Calculated properties

crystal; symmetry; system; theory; remark; result
clean GaAs(111)B-(2×2) surface; -; reaction PH3(g) → PH2* + H* (dissociative adsorption) at two atoms of one trimer (bare As and bare As), periodic surface cell, 1.66 nm²; rev-vdW-DF2//r²SCAN+rVV10; not checked against measurements; "adsorption energy before reaction (negative if bound) -0.23 eV; reaction energy (from the separated reactants to the product) 0.02 eV"
gaseous MgHCl; -; -; PBE0-D3(BJ); -; "Mg-H distance (centre to ligand) 1.685 Å; Mg-Cl distance (centre to ligand) 2.187 Å; intrinsic atomic orbital charge on the central Mg 1.39 e; Bader charge on the central Mg 1.60 e"
F_O defect in amorphous InGaZnO₄; -; site average, EF at the conduction-band edge, referenced to ½F₂ and ½O₂; HSE06; "a learned potential made the glass; not checked against measurements; some sites trap no further electrons"; formation energy (charge +1) -0.82 eV
bare (0001) face of ruthenium; -; "methoxo(methyl)bis(methylcyclopentadienyl)hafnium adsorbed on a full inhibitor layer of acetylacetone (enol) (bound by Hacac → C5H7O2* + ½ H2; 2.5 per nm²), less one molecule per cell,, lateral cell area 1.57 nm², under 10 Pa of gas"; transition-state theory on rev-vdW-DF2//r²SCAN+rVV10; "not checked against measurements; with estimated vibrations"; log10 of the equilibrium fractional coverage by the intact molecule, ignoring reactions (250 °C) -6.4
the gas-phase dissociative ionization e⁻ + GaH3(AsH3) → GaH2(AsH3)⁺ + H + 2 e⁻; -; -; PBE0-D3(BJ)//ωB97X-D3(BJ); not checked against measurements; thermochemical threshold energy at 0 K 9.28 eV
gaseous GaBr3(CO); -; name: tribromo(carbonyl)gallium; binary-encounter-Bethe (BEB) theory on Hartree-Fock orbitals with an ωB97M-V threshold; not checked against measurements; "peak total electron-impact ionization cross section 16.2 Å²; electron energy at the peak of the ionization cross section 69 eV"
amorphous HfO₂ with 6.7×10¹⁴ OH/cm²; -; "reaction O-H* + Hf(MeCp)2Me(OMe) → O-Hf(MeCp)2Me* + MeOH (Hf(MeCp)2Me(OMe) = methoxo(methyl)bis(methylcyclopentadienyl)hafnium) at a full inhibitor layer of butanethiol (bound by BuSH + OH* → C4H9S* + H2O; 3.3 per nm²), simulation cell cross-section 1.19 nm²"; optB88-vdW//r²SCAN+rVV10; "not checked against measurements; a surface atom is drawn up, over an unknown barrier; one patch of a glass that a learned potential made"; reaction energy (from the separated reactants to the adsorbed products) 0.41 eV
wz-GaN with a cation-site In concentration of 16.7%; -; (0001) film, equibiaxial strain +2%, one SQS realization, cell contents Ga₄₀In₈N₄₈; r2SCAN; not checked against measurements; "lattice constant a 3.309 Å; lattice constant c 5.215 Å"
GaN:Zn (P6₃mc) with [Zn] = 9.2×10²⁰ cm⁻³ (2.08% of Ga sites); -; neutral dopants in a periodic supercell, undoped r2SCAN lattice parameters, without SOC; LAK on r²SCAN geometries; the same calculation in HSE06 missed its lab check; "optical effective mass along c (undoped host with as many holes in rigid bands) 1.50 m_e; optical effective mass perpendicular to c (undoped host with as many holes in rigid bands) 1.46 m_e"
gaseous CF3CF2CHF2⁺; -; doublet, cation of: 1,1,1,2,2,3,3-heptafluoropropane; ωB97X-D3(BJ); -; zero-point energy 1.320 eV
amorphous Si₃N₄ surface with 4.3 NH₂ nm⁻² and 4.3 NH nm⁻²; -; "H2O adsorbed on a full inhibitor layer of acetic acid (bound by AcOH + NH2* → C2H3O2* + NH3; 4.3 per nm²), simulation cell cross-section 1.16 nm²"; rev-vdW-DF2//r²SCAN+rVV10; "r2SCAN+rVV10 missed its lab check on layers' densities and losses; one patch of a glass that a learned potential made; the slab has a lower form"; molecular adsorption energy (negative if bound) -0.57 eV
clean TiN(100) versus NH₂/NH-terminated amorphous Si₃N₄ (4.3 and 4.3 nm⁻², respectively); -; "initial uptake of RuO4 after the inhibitor HCOOH (100 Pa; a full layer wherever it stays), precursor partial pressure 10 Pa"; transition-state theory on rev-vdW-DF2//r²SCAN+rVV10 (no better than guessing on published processes); "this method missed its lab check on sticking probabilities; first steps on ideal surfaces, not a film's selectivity; one patch of a glass that a learned potential made; the slab has a lower form; this approach missed its lab check on selectivity; uptake on Si3N4 may be too low"; "log10 of the uptake rate on TiN(100) over that on Si3N4 (150 °C) 4.6; log10 of the uptake rate on TiN(100) over that on Si3N4 (250 °C) 3.6; log10 of the uptake rate on TiN(100) over that on Si3N4 (350 °C) 3.0"
surface reaction AlH(CH₃)₂I(ads) + TaI₄(ads) → Al(CH₃)₂I(ads) + TaHI₄(ads) on Al-terminated Al₃Ta(110); -; -; harmonic transition-state theory on rev-vdW-DF2; "this method missed its lab check on barriers; close to its periodic image, so may depend on the cell's size; only an estimate, as no saddle converged; further bonds break past the saddle"; "log10 of the forward rate constant in s⁻¹ (200 °C, per site at unit coverages) 0.2; log10 of the forward rate constant in s⁻¹ (300 °C, per site at unit coverages) 2.4; log10 of the forward rate constant in s⁻¹ (400 °C, per site at unit coverages) 4.0; log10 of the backward rate constant in s⁻¹ (300 °C, per site at unit coverages) 1.9"
a-Ga-Zn-O (cation ratio Ga:Zn = 2:1); -; "Ga atom (with a share of the trapped electrons; neighbours O at 1.91, 1.92 and 1.94 Å; nearest metal Ga at 2.40 Å; 2.02 Å from the defect) at an O vacancy holding one H (charge -1; as H on metal; the missing O was bonded to 2 Ga and 1 Zn; nearest metals Ga at 1.3 Å, Ga at 2.0 Å, Zn at 2.1 Å, Ga at 3.1 Å and Ga at 3.3 Å)"; LAK on r²SCAN geometries; "such values missed their lab check; a learned potential made the glass; metals trap two of the electrons, and in HSE06 such forms are almost never as stable as charge +1"; "quadrupole coupling C_Q of ⁷¹Ga -19.4 MHz; field-gradient asymmetry η 0.54"
Mo(100) slab, initially bare, with N surface coverage of 7.6 atoms per square nanometre; -; reaction 1/2 N2(g) → N(surface), 0.79 nm^2 surface supercell; rev-vdW-DF2//r²SCAN+rVV10; "r2SCAN+rVV10 missed its lab check; r2SCAN+rVV10's magnetism here may be an artefact"; "mean reaction energy (from zero up to this coverage) -2.10 eV; mean reaction energy (from 5.1 per nm² up to this coverage) -1.15 eV"
threefold-coordinated N with a dangling bond (bonded to two Si and one Ga) near Si₃N₄/Al₀.₂₅Ga₀.₇₅N interfaces on polar Al₀.₂₅Ga₀.₇₅N faces; -; 1.4 Å into the amorphous Si3N4 from interface 1, the metal face, (0001), of Al0.25Ga0.75N against Si3N4; HSE06; "one site in one model; shallow levels aren't counted"; "stable charge with the Fermi level at the VBM of Al0.25Ga0.75N 0.00 e; stable charge with the Fermi level at the CBM of Al0.25Ga0.75N -1 e"
gas-phase dissociative ionization e⁻ + Zr(OMe)4(OH2) → Zr(OMe)3(OH2)⁺ + OCH3 + 2 e⁻; -; -; r²SCAN-D4//ωB97X-D3(BJ); not checked against measurements; thermochemical threshold energy at 0 K 9.21 eV
monoclinic ZrO₂; P2₁/c, monoclinic; Ir dopant on a Zr site, charge -1, atom: O with 3 Zr at 2.07 to 2.13 Å, 2.9 Å from the defect; HSE06 ΔSCF on r²SCAN geometries; such values missed their lab check; "core-level O 1s binding-energy shift (relative to the same site in the perfect crystal) -0.91 eV; core-level O 1s binding-energy shift (relative to the mean over O's sites in the perfect crystal) -0.66 eV"
aqueous cleavage of the In-O bond of In(OH)2(H2O)-OGa(OH)2(H2O) (a cluster model of an oxide of In, Ga, Zn or Sn, such as IGZO or ITO) by HF; -; 3 additional explicit H₂O, etchant at 1 mol L⁻¹, path starting with binding of the new group at the metal center; ωB97M-V/C-PCM//B3LYP-D4; "this method missed its lab check; the metal has fewer neighbors than in many solids, so may react far more easily than its film; the metal may hold too few waters; ωB97M-V's barriers on metals are below measured ones; forms with a further bridge, which can be much lower, were left out"; "Gibbs energy barrier at 25 °C (largest rise from the reactants or any minimum reached first) 53.2 kJ/mol; log10 of the Eyring rate per bond in s⁻¹ (25 °C, 1 mol/L of etchant) 3.5"
monolayer WS₂ on monolayer MoS₂ at 0° twist with AbA CaC stacking; -; atomic planes listed from the bottom, A/B/C for anions, layers strained to share one in-plane unit cell; r²SCAN+rVV10; not checked against measurements; "valence band maximum relative to the vacuum above (at Γ) -5.569 eV; share of the valence band maximum on layer 1 from the bottom 43 %; share of the valence band maximum on layer 2 from the bottom 57 %; conduction band minimum relative to the vacuum above (at K) -4.307 eV; share of the conduction band minimum on layer 1 from the bottom 100 %; share of the conduction band minimum on layer 2 from the bottom 0.00 %"
gaseous Mo(CO)5(PH3); -; name: pentacarbonyl(phosphine)molybdenum; B2GP-PLYP-D3(BJ)//ωB97X-D3(BJ); "not checked against measurements; the ion is at best metastable"; "adiabatic electron affinity 0.50 eV; anion vertical detachment energy 0.57 eV"
sublimation Zn2(C5H15N2Si)2(Et)2(s) → Zn2(C5H15N2Si)2(Et)2(g) (C5H15N2Si has SMILES CN(C)[N-][Si](C)(C)C); -; molecular crystal, space group P-1, 1 formula unit per primitive cell, an ordered model of a disordered crystal; PBE0-D4//rev-vdW-DF2; the same calculation in rev-vdW-DF2 missed its lab check on differences between like compounds; "static sublimation energy (no vibrations) 111.4 kJ/mol; sublimation enthalpy at 298 K (estimated as the static energy minus 2RT) 106.5 kJ/mol; D4 dispersion part of the static sublimation energy 125.9 kJ/mol"
cubic diamond (C); -; substitutional Na, charge state +1, 2 unpaired electrons; PBEsol; "its small supercell probably lowers the symmetry; rough, as its spin state depends on the k-points"; "distance from Na to C (the nearest C) 1.90 Å; distance from Na to C (the 2nd to 4th nearest C) 1.91 Å"
Al on Ga's site with added F near the interface of amorphous Al2O3 on amorphous InGaZnO4; -; 0.4 Å into the amorphous InGaZnO4 from interface 1; TASK; "one site in one model; shallow levels aren't counted; includes a wider rearrangement of the stack; a charge that is stable in HSE06 wasn't tried in r2SCAN"; "stable charge with the Fermi level at the VBM of amorphous InGaZnO4 2 e; stable charge with the Fermi level at the CBM of amorphous InGaZnO4 -1 e"